Calculated properties

r2SCAN meta-GGA gives CuNi₃FeLa (P6̄m2) a ρ of 8.20 g/cm³, a decomposition energy ΔEd (compound minus competing phases) of 53 meV atom⁻¹, a cohesive energy per atom of 4.56 eV per atom and a DOS at EF of 0.62 per eV per atom. r2SCAN meta-GGA predicts that ScIr3Si2 (Imma) (no spin) has a ρ of 12.08 g/cm³, a cohesive energy per atom of 6.71 eV per atom and a DOS at EF of 0.25 per eV per atom.